Simulation summary

amorphous HfO2 with 6.7 OH groups/nm², C atom (bonded to 2 H, N and C; one of 2 alike) of intact adsorbed SiH3(NEt2), at a coverage of 0.84/nm²
functional: r2SCAN ΔSCF on r2SCAN+rVV10 geometries
remark: not checked against measurements; one small patch, and a learned potential made the glass
core-level C 1s binding-energy shift (relative to C bonded to 2 H, N and C in gaseous SiH3(NEt2)): -1.00 eV
initial-state part of the C 1s shift (relative to C bonded to 2 H, N and C in gaseous SiH3(NEt2)): 0.23 eV
final-state (screening) part of the C 1s shift (relative to C bonded to 2 H, N and C in gaseous SiH3(NEt2)): -1.23 eV